Calculated properties

Crystal  Symmetry  Case  Method  Remark  Result
Zr3Si3N8  R3  N-site C (next to 3 Zr), substituted fraction x = 1/16  PBEsol  -  total magnetization of the cell 1 Bohr magnetons; largest atomic spin magnetic moment 0.105 Bohr magnetons
Nb3Ir  Pm-3n  Ir-site Na, substituted fraction x = 1/8  PBEsol  -  ΔE_sub 5.51 eV
SrGa6  P4/nbm  (101) facet, 4.8 Å slab  HSE06  doubtful: it includes the strain energy of another functional's geometry  γ_surf 0.64 J m-2
Na5InO4  Pmmn  (010) facet, 15.2 Å slab  LDA  -  CBM depth below vacuum 2.52 eV